Zr2TiMoN4 in No. 119, +2% biaxial strain in the (001) plane
functional: AM05
density of states within about 0.2 eV of the Fermi level: 0.585 states/eV per atom